First-principles data

r2SCAN run on monoclinic CrK2O4 [C2/m] finished: mass loss as O2 in the first decomposition step = 7.2 %
r2SCAN+rVV10 run on marcasite LiO2 [Pnnm], species: O2, start: crystal finished: mass loss as O2 in the first decomposition step = 41.1 %
r2SCAN run on rhombohedral O6PaRa2Tl [R-3] finished: mass loss as O2 in the first decomposition step = 2.4 %
r2SCAN run on trigonal CrKNaO4 [P3m1] finished: mass loss as O2 in the first decomposition step = 3.1 %
r2SCAN run on monoclinic Li2O3Pb [C2/c] finished: mass loss as O2 in the first decomposition step = 3.0 %
r2SCAN run on triclinic Cu2MgO8P2 [P1] finished: mass loss as O2 in the first decomposition step = 3.0 %
r2SCAN+rVV10 run on tetragonal BiCs3O4 [I-42m] finished: mass loss as O2 in the first decomposition step = 2.4 %
r2SCAN run on K2Ba(O2)2 [C2/m] finished: mass loss as O2 in the first decomposition step = 5.7 %
r2SCAN+U run on orthorhombic CrCs2O4Rb [Pmmn] finished: mass loss as O2 in the first decomposition step = 1.4 %
r2SCAN run on tetragonal O5PbRa3 [I4/mcm] finished: mass loss as O2 in the first decomposition step = 1.7 %
r2SCAN run on cubic Ba2BiGdO6 [Fm-3m] finished: mass loss as O2 in the first decomposition step = 2.2 %